{"formula": "TiN (100), bare", "case": "reaction C4H7O* + H2 → butanal + H* at a full inhibitor layer of butanal (bound by butanal → C4H7O* + ½ H2; 5.6 per nm²), 1.78 nm² cell", "xc": "r2SCAN+rVV10", "Bader charge of the reacting O atom at the transition state [e]": -1.25}
{"formula": "Ru(0001), with a quarter layer of O in hcp hollows (2×2)", "case": "reaction Hf(OtBu)4 → C16H35HfO4* + H* (by C-H scission, on the surface's metal atoms; Hf(OtBu)4 = tetrakis(tert-butoxo)hafnium), 1.76 nm² cell", "xc": "r2SCAN+rVV10", "C–H separation at the saddle point for the bond that breaks [Å]": 1.58, "lower bound for the imaginary normal-mode frequency of the first-order saddle point [cm⁻¹]": 964}
{"formula": "clean Cu(111)", "case": "reaction [C4H3S]* + HfCp(NMe2)3 → NMe2* + [C4H3S]Hf(C5H5)(NMe2)2* (HfCp(NMe2)3 = (cyclopentadienyl)tris(dimethylamido)hafnium) at a full inhibitor layer of thiophene (bound by thiophene → C4H3S* + ½ H2; 4.7 per nm²), 1.48 nm² cell, gas at 10 Pa", "xc": "transition-state theory on rev-vdW-DF2//r2SCAN+rVV10", "remark": "not checked against measurements; a structure isn't fully relaxed; from a constrained structure, not a true saddle; with estimated vibrations", "base-10 logarithm of the unimolecular rate constant from the adsorbed state in s⁻¹ at 250 °C": -24.3}
{"formula": "Mo(110)-(2×1)-O (0.5 ML, threefold hollow sites)", "case": "reaction [C4H9S]* + MoCl5 → Cl* + [C4H9S]MoCl4 at a full inhibitor layer of butanethiol (bound by BuSH → C4H9S* + ½ H2; 5.0 per nm²), 1.82 nm² cell", "xc": "rev-vdW-DF2//r2SCAN+rVV10", "remark": "not checked against measurements; an unconfirmed saddle", "ΔE_TS (vs. separated reactants) [eV]": 0.33}
{"formula": "amorphous HfO2 with 6.7 OH per nm²", "case": "reaction O-H* + GaMe3 → O-GaMe2* + CH4 (GaMe3 = trimethylgallium) at a full inhibitor layer of butanethiol (bound by BuSH + OH* → C4H9S* + H2O; 3.3 per nm²), less one molecule per cell,, 1.19 nm² cell, gas at 10 Pa", "xc": "transition-state theory on ωB97M-V//r2SCAN+rVV10", "remark": "not checked against measurements; one patch of a glass that a learned potential made; with estimated vibrations", "log10(net TOF / s⁻¹) at 150 °C, without competing reactions": -2.0, "log10(net TOF / s⁻¹) at 250 °C, without competing reactions": -2.0, "log10(net TOF / s⁻¹) at 350 °C, without competing reactions": -2.0}
{"formula": "amorphous SiO2 with 4.1 OH per nm²", "case": "reaction O-[C3H9Si]* + ZrCp(NMe2)3 → O-Zr(C5H5)(NMe2)2* + [C3H9Si]NMe2 (ZrCp(NMe2)3 = (cyclopentadienyl)tris(dimethylamido)zirconium) at a full inhibitor layer of (dimethylamino)trimethylsilane (bound by SiMe3(NMe2) + H* → SiC3H9* + C2H7N; 2.8 per nm²), less one molecule per cell,, 1.45 nm² cell, gas at 10 Pa", "xc": "transition-state theory on r2SCAN+rVV10", "remark": "not checked against measurements; a higher saddle may lie on the way; from a constrained structure, not a true saddle; one patch of a glass that a learned potential made; the slab has a lower form; with estimated vibrations", "base-10 logarithm of the Arrhenius A factor for reaction from the adsorbed precursor state in s⁻¹ at 250 °C": 11.7, "base-10 logarithm of the unimolecular rate constant from the adsorbed state in s⁻¹ at 250 °C": -14.2}
{"formula": "amorphous RuO2 film on Ru(0001) bearing 3.8 OH/nm² (model of the native oxide on Ru)", "case": "MoCl5 adsorbed on a full inhibitor layer of acetylacetone (enol) (bound by Hacac + OH* → C5H7O2* + H2O; 2.5 per nm²), less one molecule per cell,, 1.57 nm² cell", "xc": "optB88-vdW//r2SCAN+rVV10", "remark": "not checked against measurements; includes a rearrangement of the surface; its electronic state is in doubt; one patch of a glass that a learned potential made", "adsorption energy for molecular (undissociated) adsorption, negative if favourable [eV]": -2.31}
{"formula": "W(110)-(2×1)-O (0.5 ML, threefold hollow sites)", "case": "HfCl4 adsorbed on a full inhibitor layer of aniline (bound by aniline → C6H6N* + ½ H2; 3.5 per nm²), less one molecule per cell,, 1.70 nm² cell", "xc": "r2SCAN+rVV10", "remark": "the inhibitors move aside, over an unknown barrier", "shortest Cl–H distance between the molecule and an inhibitor (Cl in the molecule, H in the inhibitor) [Å]": 2.32, "nearest-neighbor distance from the molecule's Hf to surface O [Å]": 2.09, "z-position of the precursor Hf relative to the top heavy atom of the undisturbed layer [Å]": -1.8, "net Bader charge of the adsorbed molecule [e]": -0.07}
{"formula": "clean a-Al2O3 surface", "case": "reaction [C6H5N]H* + Ru(EtCp)2 → [C6H5N]Ru(EtCp)* + EtCpH (Ru(EtCp)2 = bis(ethylcyclopentadienyl)ruthenium) at a full inhibitor layer of aniline (bound by aniline → C6H6N* + H*; 2.7 per nm²), 1.11 nm² cell, gas at 10 Pa", "xc": "transition-state theory on optB88-vdW//r2SCAN+rVV10", "remark": "not checked against measurements; an unconfirmed saddle; one patch of a glass that a learned potential made; with estimated vibrations", "Arrhenius parameter E_a for the rate constant from the adsorbed state at 250 °C [eV]": 3.70, "base-10 logarithm of the unimolecular rate constant from the adsorbed state in s⁻¹ at 250 °C": -22.0, "log10(k_−1/s⁻¹) for the reverse step at 250 °C": -0.2, "log10 of the probability of reaction per gas-surface collision at 250 °C": -25.4}
{"formula": "β-Si3N4(0001) with 6.0 OH and 6.0 NH per nm², carrying the product of O-H* + Mo(NMe2)4 → O-Mo(NMe2)3* + HNMe2", "case": "H2 adsorbed, 1.50 nm² cell, gas at 10 Pa", "xc": "transition-state theory on r2SCAN+rVV10", "remark": "not checked against measurements; a bond of the adsorbed molecule is much longer than in the gas; the precursor's own reaction is doubtful; the slab has a lower form", "log10(θ) at adsorption-desorption equilibrium for the intact molecule, 250 °C, reactions ignored": -11.2}
{"formula": "NH2- and H-passivated Si(100)-(2×1) with one of each on every dimer and the NH2 groups lined up on a single side of the row", "case": "reaction [C4H9S]* + Ru(tmm)(CO)3 → [C4H9S]Ru(tmm)(CO)2* + CO (Ru(tmm)(CO)3 = tricarbonyl(trimethylenemethane)ruthenium) at a full inhibitor layer of butanethiol (bound by BuSH + NH2* → C4H9S* + NH3; 3.4 per nm²), 1.18 nm² cell", "xc": "optB88-vdW//r2SCAN+rVV10", "remark": "not checked against measurements; a spectator ligand has slipped on or left its metal; an unconfirmed saddle", "ΔE_TS (vs. separated reactants) [eV]": 1.33, "reaction barrier from the adsorbed state [eV]": 1.95}